We ran r2SCAN+U on monoclinic MgTi2O10P2 [P2_1/c] and found that its bulk modulus is 113 GPa.
We ran r2SCAN+U on orthorhombic IrNiO4 [Cmmm] and found that its total magnetic moment per atom is 0.00 Bohr magnetons per atom.
We ran r2SCAN+rVV10 on the (001) surface plane of monoclinic MgCu2SiTe3S [Cm] and found that its E_surf is 0.46 J m-2.
We ran GGA-PBEsol on the (111) surface of LaAgIn5 [P4/mmm] and found that its E_surf is 0.73 J m-2.
When D019 Al3Y [P6_3/mmc] is calculated with G0W0 from r2SCAN, the G0W0 electron lifetime at 2 eV is 15.8 fs, the G0W0 electron inelastic mean free path at 2 eV is 9.5 nm, the G0W0 electron inelastic mean free path at 5 eV is 1.2 nm, the G0W0 hole lifetime at 2 eV is 8.5 fs and the inelastic mean free path (IMFP) of 2 eV holes from G₀W₀ is 4.7 nm.
We ran r2SCAN+rVV10 on the (11-20) surface plane of rhombohedral RbIO3 [R3m] and found that its E_surf is 0.38 J m-2.
When Ba8Pt3P [R-3m] is calculated with r²SCAN, the ΔE_f is -0.77 eV per atom.
When Cd5Ga2Se8 [I-4m2] is calculated with phonons at Γ and the response to a field (r2SCAN+rVV10), the static relative permittivity supplied to AMSET is 10.4 and the effective polar optical phonon energy is 21 meV.
When tetragonal ordered CdTe0.875S0.125 [P-42m] is calculated with r²SCAN, the computed Kane energy at the minimum direct band gap is 10.65 eV.
We ran r²SCAN on the (001) surface plane of tetragonal ZrSc3O [P4/mmm] and found that its E_surf is 1.19 J m-2.
We ran GGA-PBEsol on the (10-14) surface plane of rhombohedral Ca2Na5 [R-3m] and found that its work function is 2.83 eV.
When cubic WMgSrBaO6 [F-43m] is calculated with r²SCAN, the ΔE_f is -3.00 eV per atom.